DFT results

We ran DFT (r2SCAN) on Rb2CaNp3O12 (space group C2/m) and found that its saturation magnetisation μ_0M_s is 0.035 T and its Fermi-level spin polarization is 100 %.
When Rb3Li2MgF9 (space group P-3m1) is calculated with DFT (r2SCAN), the saturation magnetisation μ_0M_s is 0.11 T and the Fermi-level spin polarization is -100 %.
When KNa4Cu3Cl12 (space group Im-3) is calculated with DFT (r2SCAN), the saturation magnetisation μ_0M_s is 0.049 T and the Fermi-level spin polarization is 100 %.
When 2H-NbSe2 is calculated with r2SCAN+rVV10, the saturation magnetisation μ_0M_s is 0.15 T and the Fermi-level spin polarization is -55 %.
When VNi5Ga4 (space group P4/mmm) is calculated with DFT (r2SCAN), the saturation magnetisation μ_0M_s is 0.21 T and the Fermi-level spin polarization is -8 %.
When KNpSnCl6 (space group P-31c) is calculated with r2SCAN+U, the saturation magnetisation μ_0M_s is 0.15 T.
When CsRbPuBr6 (space group P-31c) is calculated with r2SCAN+rVV10, the saturation magnetisation μ_0M_s is 0.12 T.
We ran r2SCAN+U on NiTaO4 (space group I41md) and found that its saturation magnetisation μ_0M_s is 0.18 T.
When Ce2Hf2O5S2 (space group I4/mmm) is calculated with DFT (r2SCAN), the saturation magnetisation μ_0M_s is 0.12 T.
When Rb3PaNp2Se6 (space group C2/m) is calculated with r2SCAN+rVV10, the saturation magnetisation μ_0M_s is 0.31 T and the Fermi-level spin polarization is 100 %.
We ran DFT (r2SCAN) on Hf2NbPd9 (space group P4/mmm) and found that its saturation magnetisation μ_0M_s is 0.077 T and its Fermi-level spin polarization is 86 %.
When Ba3GaPu2O9 (space group P3) is calculated with r2SCAN+U, the saturation magnetisation μ_0M_s is 0.36 T.